Within RPBE//rev-vdW-DF2, MoF adsorbed on Si-terminated tetragonal MoSi2(112) precovered with 12.1 F per nm² (1.24 nm² cell) (remark: the same calculation in rev-vdW-DF2 missed its lab check on clean surfaces; the surface itself rearranges; may include a further rebuilding of the surface) is found to have a formation energy with Mo(s), HF(g) and H2(g) as reference states of -0.13 eV.